DFT results

Formula & Symmetry & Functional & Result & expt. \\
\hline
AuCrS₂ & R3m & HSE & computed E$_g$^dir 2.25 eV; computed band gap with SOC 1.64 eV & - \\
CsTlTcCl$_6$ & P$\bar{3}$1c, no. 163 & HSE & computed E$_g$^dir 2.97 eV & - \\
Rb2LiGaF6 & R-3m & HSE & computed E$_g$^dir 8.89 eV; computed band gap with SOC 8.89 eV & - \\
C$_{15}$H$_{13}$Cl$_2$NO$_2$ & P$\bar{1}$, no. 2 & HSE & computed E$_g$^dir 4.04 eV; computed band gap with SOC 3.99 eV & - \\
γ-Mg$_2$GeO$_4$ & - & HSE & computed E$_g$^dir 5.22 eV; computed band gap with SOC 5.21 eV & Mg2GeO4 (spinel, Fd-3m): optical gap = 5.1 eV (film, spectroscopic ellipsometry) \\
Tl$_3$W$_2$Cl$_9$ & P6$_3$/mmc, no. 194 & HSE & computed E$_g$^dir 2.93 eV & - \\
SrYCoO$_4$ & I4mm, no. 107 & HSE & computed E$_g$^dir 3.15 eV; computed band gap with SOC 3.01 eV & - \\
NaUF$_6$ & Fm$\bar{3}$m, no. 225 & HSE & computed E$_g$^dir 4.35 eV & - \\
Rb$_3$AuS$_2$ & R$\bar{3}$c, no. 167 & r2SCAN+rVV10 & computed E$_g$^dir 2.61 eV; computed band gap with SOC 2.52 eV & - \\
LiCuP2O6 & C2/c & HSE & computed E$_g$^dir 4.27 eV; computed band gap with SOC 4.06 eV & - \\
CaLaAuTe$_3$ & P2$_1$/m, no. 11 & HSE & computed E$_g$^dir 0.92 eV; computed band gap with SOC 0.77 eV; computed smallest same-k valence-to-conduction gap with SOC 0.88 eV & - \\
Ca$_4$PCl$_5$ & C2/m, no. 12 & HSE & computed E$_g$^dir 2.81 eV; computed band gap with SOC 2.78 eV & - \\
Mn$_3$In$_2$F$_8$ & C2/m, no. 12 & HSE & computed E$_g$^dir 3.91 eV & - \\
Ca$_3$LaP$_2$N & Immm, no. 71 & r²SCAN & computed E$_g$^dir 0.93 eV & - \\
Ti3Ni4Bi4 & I-42m & HSE & computed E$_g$^dir 1.15 eV; computed band gap with SOC 0.57 eV; computed smallest same-k valence-to-conduction gap with SOC 1.12 eV & - \\
B6O & R-3m & HSE & computed E$_g$^dir 2.80 eV; computed band gap with SOC 2.80 eV & - \\